Q: What does PBEsol+D3 give for the (100) face of In$_{4}$GaAs$_{5}$ (#82) (14.2-Å-thick slab)?
A: The electron affinity is 3.87 eV.

Q: What does rev-vdW-DF2 give for a sheet of La2SeF2Cl2 (R-3m) (2 layers)?
A: The electron affinity is 4.17 eV.

Q: What does TM give for the (110) face of AgBSe$_{2}$ (#122) (8.0-Å-thick slab)?
A: The electron affinity is 3.63 eV.

Q: What does r2SCAN meta-GGA give for the (010) face of Sc$_{3}$AsTe$_{3}$ (#11) (7.9-Å-thick slab)?
A: The electron affinity is 4.44 eV.